Compound, Space group, System, Method, Remark, Specific surface energy [J/m^2], experiment
Fe(111) slab, Fm-3m, 7.9 Å slab, PET-OMat-S (machine-learned potential), -, 2.50, Fe (phase not stated): mean surface energy 2.1 J/m² (generally measured just below melting point)
Ti2Pd2GaBi(110) slab, I-42d, 4.3 Å slab, PBEsol, -, 1.36, -
Hf6GaSb2, P-62m, "(10-10) surface, 19.4 Å film", optB86b-vdW, doubtful: it includes the strain energy of another functional's geometry, 1.86, -
Ti3MoGa2(110) slab, P4/mmm, 9.0 Å slab, r2SCAN+SOC, -, 1.97, -
Zr6GaBi2(10-10) slab, P-62m, 13.3 Å slab, optPBE-vdW, doubtful: it includes the strain energy of another functional's geometry, 1.40, -
MgY2Ag, P4/mmm, "(110) surface, 5.2 Å film", PBEsol, -, 1.09, -
ZnSn4(010) slab, Ccce, 11.8 Å slab, PET-OMat-S (machine-learned potential), -, 0.30, -
BaCuBi(11-20) slab, P-6m2, 6.9 Å slab, HISS, doubtful: it includes the strain energy of another functional's geometry, 0.65, -
WGeAs(010) slab, C2/m, 9.8 Å slab, optB88-vdW, doubtful: it includes the strain energy of another functional's geometry, 1.75, -
NiGe4(101) slab, P4/nbm, 7.6 Å slab, r²SCAN, doubtful, 0.53, -
MgScAu2, Fm-3m, "(110) surface, 11.7 Å film", PBEsol, -, 1.19, -
Zr5TiZn6(010) slab, Cmmm, 6.9 Å slab, HSE06, doubtful: it includes the strain energy of another functional's geometry, 1.86, -
IrInO4(001) slab, P2/c, 10.6 Å slab, SevenNet-l3i5 (machine-learned potential), -, 1.06, -
Zr3RuO(110) slab, Cmcm, 6.3 Å slab, HSE06, doubtful: it includes the strain energy of another functional's geometry, 1.83, -
Ti5GeSb2, I4/mcm, "(101) surface, 9.2 Å film", HSE06, doubtful: it includes the strain energy of another functional's geometry, 1.58, -
Zr4Zn2S, C2/m, "(100) surface, 8.9 Å film", HSEsol, doubtful: it includes the strain energy of another functional's geometry, 2.01, -
Ti3V2N4(001) slab, C2/m, 12.4 Å slab, HSE12s, doubtful: it includes the strain energy of another functional's geometry, 2.76, -
Li2TlCl3, Immm, "(010) surface, 5.1 Å film", r2SCAN+SOC, -, 0.12, -
TiRh3, Pm-3m, "(111) surface, 11.0 Å film", optB88-vdW, doubtful: it includes the strain energy of another functional's geometry, 2.42, -
SrTeO4(010) slab, P2/c, 6.0 Å slab, r²SCAN, -, 0.48, -
Au2Cu3(0001) slab, R-3m, 3.6 Å slab, r2SCAN+rVV10, -, 1.66, Cu0.6Au0.4 (alloy): mean surface energy 0.93 J/m² (1123 K)
Ti2NbPd8(001) slab, C2/m, 6.0 Å slab, optB88-vdW, doubtful: it includes the strain energy of another functional's geometry, 2.00, -
Ca5PdAg4, P4/mmm, "(101) surface, 3.5 Å film", HSE06, doubtful: it includes the strain energy of another functional's geometry, 0.76, -
SrPbSe2(110) slab, P4/mmm, 18.4 Å slab, HISS+SOC, doubtful: it includes the strain energy of another functional's geometry, 0.25, -
HfPt7(100) slab, I4/mmm, 9.9 Å slab, HSE06, doubtful: it includes the strain energy of another functional's geometry, 2.13, -
LaAgZn2(001) slab, Pnma, 15.3 Å slab, PET-OMAD-S (machine-learned potential), -, 0.84, -
La3Bi2Se(10-10) slab, P-3m1, 7.8 Å slab, HSE03, doubtful: it includes the strain energy of another functional's geometry, 1.18, -
LaIrZn, P-6m2, "(11-20) surface, 8.6 Å film", HSE06, doubtful: it includes the strain energy of another functional's geometry, 0.95, -
HfTiPd4Al2, P-6m2, "(11-20) surface, 8.4 Å film", PBEsol, -, 1.93, -
BaNiGa2, R-3m, "(10-10) surface, 3.6 Å film", PBEsol, -, 1.09, -
Au2Zn2In(101) slab, I4/mmm, 10.7 Å slab, PET-OMat-S (machine-learned potential), -, 0.67, -
U2Co2Al(100) slab, P4/mbm, 3.5 Å slab, LDA, doubtful: it includes the strain energy of another functional's geometry, 2.34, -